{"compound": "La2Zr2O7", "space_group": "C2/m", "method": "r2SCANh", "calculated VBM–CBM gap [eV]": 5.39}
{"compound": "MgZn3Hg2S5Se", "space_group": "#8", "method": "HSE06 hybrid DFT", "calculated VBM–CBM gap [eV]": 1.63}